DFT results

HISS run on Al4PAs3 (space group No. 156), (11-20)-oriented surface, 6.0 Å thick film finished: E_vac − E_CBM = 4.2 eV